a-In–Ga–Zn–O with cation ratio In:Ga:Zn = 5:1:3, In atom (neighbours O at 2.06, 2.13, 2.16 and 2.20 Å; H at 1.85 Å; nearest metal Zn at 3.10 Å; 1.85 Å from the defect) at an O vacancy holding one H (charge -1; as H on metal; the missing O was bonded to 4 In; nearest metals In at 1.8 Å, In at 1.9 Å, In at 2.1 Å, In at 2.8 Å and Ga at 3.7 Å); LAK ΔSCF on r2SCAN geometries (remark: not checked against measurements; a learned potential made the glass; it may ionize in a larger cell; metals trap two of the electrons, and in HSE06 such forms are almost never as stable as charge +1; without the cell's charged background, about 0.2 eV higher per unit of positive charge); EB(In 3d) − ⟨EB(In 3d, defect-free film)⟩ -0.10 eV
isolated slab with 8 metal-atom layers built from bulk ferroelectric Pca21 ZrO2 in the (101) orientation, polar axis c, with 3 H2O taken up on each face per 37 Å² cell; r2SCAN+rVV10 (remark: not checked against measurements; includes the effect of the field from its faces' net charge; it may have no barrier to the lower form; only metastable); surface excess stress per side of the slab, parallel to the 5.06 Å cell axis (negative if compressive) -1.10 N/m; surface excess stress per side of the slab, at right angles to the 5.06 Å cell axis (negative if compressive) -0.31 N/m; magnitude of the excess shear force per unit length per face along the 5.06 Å cell edge 0.64 N/m
Zr/1T-ZrS2 monolayer (single adatom); HSE06+D3(BJ)//r2SCAN+rVV10 (remark: the same calculation in r2SCAN+rVV10 missed its lab check on metal adatoms); Ead, free-atom reference (negative for exothermic adsorption) -5.735 eV
reaction Ir(acac)* → Ir* + acac* on Ir(100), acac: acetylacetonate; optB88-vdW//rev-vdW-DF2 (remark: this method puts whole depositions too far uphill); reaction energy at infinite separation of the adsorbed species 0.08 eV